DFT results

crystal; space group; theory; calculated least direct gap by G0W0 with spin-orbit coupling [eV]; calculated excess of the least direct gap over the band gap by G0W0 with spin-orbit coupling [eV]
Hf2TiO6; C2/c; G0W0 from r²SCAN (with r²SCAN's spin-orbit coupling added); 5.26; 0.00
MgB2N2; R-3m; G0W0 from r²SCAN; 6.19; 2.51
SnMg₂O₄; P4₁22; G0W0 from r²SCAN (with r²SCAN's spin-orbit coupling added); 5.89; 0.10
AcBr₃; R-3c; G0W0 from r²SCAN (with r²SCAN's spin-orbit coupling added); 7.19; 0.15
BiLiS₂; R-3m; G0W0 from r²SCAN (with r²SCAN's spin-orbit coupling added); 1.47; 0.00
Al₂GaScO₆; Pna2₁; G0W0 from r²SCAN (with r²SCAN's spin-orbit coupling added); 7.01; 0.02
Al₂Mg₃N₄; P-3m1; G0W0 from r²SCAN; 3.61; 0.00
Sn₃PbO₈; R-3; G0W0 from r²SCAN (with r²SCAN's spin-orbit coupling added); 1.85; 0.13